First-principles data

Calculations on the product complex of the vapor-phase ligand redistribution SiBr<sub>4</sub> + AlI<sub>3</sub> → SiBr<sub>3</sub>I + AlBrI<sub>2</sub> (singlet) with ωB97X-D3(BJ) yield an entropy minus the summed entropies of the isolated reactants, all at 1 bar and 298 K of -156.6 J/(mol K) and a Hirshfeld charge of the first reactant fragment of -0.04 e.
With PBEsol on HSE06 geometries, we obtain for the gallium-zirconium pair (GaSi–ZrSi) in α-quartz SiO<sub>2</sub> (charge 0, spin 1/2, about C1 symmetry, nucleus: Si with 4 O at 1.60 to 1.62 Å, 4.18 Å from the atom with the most spin) (remark: HSE06, which gave the structure, may spread the hole too far; the isotropic part lacks core polarization) an isotropic ²⁹Si hyperfine parameter A<sub>iso</sub> of 0.04 MHz and an A<sub>dip</sub>(²⁹Si) (A∥ = A<sub>iso</sub> + 2A_dip) of -0.20 MHz.
With HSE06 on r2SCAN geometries, we obtain for an In atom (bonded to 6 O; 3.67 Å from the defect) at an O vacancy holding two H (charge 0; as two H on metals; the missing O was bonded to 1 In and 2 Ga; nearest metals In at 1.9 Å, Ga at 2.0 Å, Ga at 2.5 Å, Ga at 3.2 Å and Ga at 3.6 Å) in a-In–Ga–Zn–O with cation ratio In:Ga:Zn = 2:3:1 (remark: such values missed their lab check, which had only other elements; a learned potential made the glass; includes a lasting rearrangement of the glass) a C_Q (e²qQ/h) of ¹¹⁵In of 203 MHz.
Calculations on an isolated cobalt adatom on a two-layer pseudomorphic cobalt film on the (111) surface of rhodium with GGA-PBEsol (remark: the added element's arrangement is assumed) yield a shortest distance to an Co atom at the transition state of the lowest-barrier hop of 2.22 Å, a height above the topmost atom of the clean surface at the saddle point of the lowest-barrier hop of 1.51 Å, a Bader charge at the transition state of the lowest-barrier hop of -0.01 e and an unsigned Hirshfeld spin moment of the adatom in the transition state for the easiest hop of 2.06 μB.
Calculations on a Cl atom (bonded to Ta; Cl-Ta 2.30 Å) of intact adsorbed TaCl5 on bare Si(100), with buckled dimers (p(2×2)) (coverage 0.85 per nm²) with r2SCAN ΔSCF on r2SCAN+rVV10 geometries (remark: not checked against measurements; partly dissociated, with a bond stretched by over 18%; at best metastable, as a reacted form is lower; less sure, as electrons probably drifted into a level that the hole pulls down; a charge-transfer final state, so the main line may lie higher) yield a core-level Cl 2p3/2 binding-energy shift relative to Cl bonded to Ta in gaseous TaCl<sub>5</sub>, a mean over 5 such atoms of -1.77 eV and a ΔE<sub>FS</sub>(Cl 2p3/2) relative to the mean over 5 Cl atoms bonded to Ta in gaseous TaCl<sub>5</sub> of -1.97 eV.
With HSE06 on r2SCAN geometries, we obtain for a Zn atom (bonded to 3 O; to 4 O without the defect; 1.61 Å from the defect) at an O vacancy with one H 2.5 Å away (charge -1; as H on metal; the missing O was bonded to 1 Ga and 3 Zn; the metals nearest to the vacant site are Ga at 1.6 Å, Zn at 1.6 Å, Zn at 1.7 Å, Zn at 2.5 Å and Ga at 3.2 Å) in amorphous Ga-Zn oxide (Ga:Zn = 1:5) (remark: such values missed their lab check; a learned potential made the glass; metals trap two of the electrons, and in HSE06 such forms are almost never as stable as charge +1) a C_Q(⁶⁷Zn) of 32.0 MHz.
Calculations on Ru on Ti's site in tetragonal SrTiO3 [I4/mcm] (net spin 1 μB at charge -1 and 0 μB at charge -2) with HSE (remark: depends on the cell's size; may include a distortion of the host itself; such energies were too low in their lab check) yield an E<sub>abs</sub> for electron photoemission to the conduction band from q = -2 (vertical) of 1.26 eV and an E<sub>em</sub> for hole capture at q = -2 (vertical, if radiative) of 2.10 eV.
With HSE06+D3(BJ), we obtain for an O vacancy with added F near the interface of amorphous Al2O3 on monolayer MoS2 (1.5 Å into the amorphous Al2O3 from interface 1) (remark: one site in one model; includes a wider rearrangement of the stack; a lower structure may be missing; not checked against measurements) a binding energy (positive if bound) relative to interstitial F 5.2 Å into the amorphous Al2O3 (Fermi level at the VBM of monolayer MoS2) of 1.13 eV, a binding energy (positive if bound) relative to interstitial F 5.2 Å into the amorphous Al2O3 (Fermi level at mid-gap of monolayer MoS2) of 1.13 eV and a binding energy (positive if bound) relative to interstitial F 5.2 Å into the amorphous Al2O3 (Fermi level at the CBM of monolayer MoS2) of 1.13 eV.